Computed values

gas-phase reaction ZrCl3(OMe) → ZrHCl3 + HCHO
functional: transition-state theory on r2SCAN-D4//PBE0-D3(BJ)
remark: not checked against measurements; the saddle lies below the separated products
log10 of the high-pressure rate constant in s⁻¹ (200 °C): -15.1
log10 of the high-pressure rate constant in s⁻¹ (300 °C): -9.7
log10 of the high-pressure rate constant in s⁻¹ (400 °C): -6.1

the gas-phase reaction BiH2(OiPr) → BiH + iPrOH
functional: transition-state theory on ωB97M(2)//PBE0-D3(BJ)
remark: not checked against measurements; the products need a change of spin
log10 of the high-pressure rate constant in s⁻¹ (200 °C): -3.2
log10 of the high-pressure rate constant in s⁻¹ (300 °C): -0.3
log10 of the high-pressure rate constant in s⁻¹ (400 °C): 1.7

gas-phase reaction AlMe2(iPr) → AlHMe2 + propene
functional: transition-state theory on PBE0-D3(BJ)
remark: not checked against measurements
log10 of the high-pressure rate constant in s⁻¹ (200 °C): -1.1
log10 of the high-pressure rate constant in s⁻¹ (300 °C): 1.3
log10 of the high-pressure rate constant in s⁻¹ (400 °C): 3.0

gas-phase reaction BCl2(NHiPr) → BHCl2 + HN=CMe2
functional: transition-state theory on ωB97M(2)//PBE0-D3(BJ)
remark: not checked against measurements
log10 of the high-pressure rate constant in s⁻¹ (200 °C): -12.0
log10 of the high-pressure rate constant in s⁻¹ (300 °C): -7.6
log10 of the high-pressure rate constant in s⁻¹ (400 °C): -4.5

the gas-phase reaction SiH3(NHiPr) → SiH4 + HN=CMe2
functional: transition-state theory on ωB97M(2)//PBE0-D3(BJ)
remark: not checked against measurements
log10 of the high-pressure rate constant in s⁻¹ (200 °C): -21.4
log10 of the high-pressure rate constant in s⁻¹ (300 °C): -15.4
log10 of the high-pressure rate constant in s⁻¹ (400 °C): -11.1

the gas-phase reaction GaMe2(NHiPr) → GaHMe2 + HN=CMe2
functional: transition-state theory on r2SCAN-D4//PBE0-D3(BJ)
remark: not checked against measurements; the saddle lies below the separated products
log10 of the high-pressure rate constant in s⁻¹ (200 °C): -0.8
log10 of the high-pressure rate constant in s⁻¹ (300 °C): 1.6
log10 of the high-pressure rate constant in s⁻¹ (400 °C): 3.4

the gas-phase reaction Si(NEt2)4 → SiH(NEt2)3 + EtN=CHMe
functional: transition-state theory on ωB97M-V//PBE0-D3(BJ)
remark: not checked against measurements
log10 of the high-pressure rate constant in s⁻¹ (200 °C): -23.3
log10 of the high-pressure rate constant in s⁻¹ (300 °C): -16.8
log10 of the high-pressure rate constant in s⁻¹ (400 °C): -12.3

gas-phase reaction GaH2(OMe) → GaH3 + HCHO
functional: transition-state theory on CCSD(T)//PBE0-D3(BJ)
remark: not checked against measurements; the saddle lies below the separated products
log10 of the high-pressure rate constant in s⁻¹ (200 °C): -3.4
log10 of the high-pressure rate constant in s⁻¹ (300 °C): -0.5
log10 of the high-pressure rate constant in s⁻¹ (400 °C): 1.6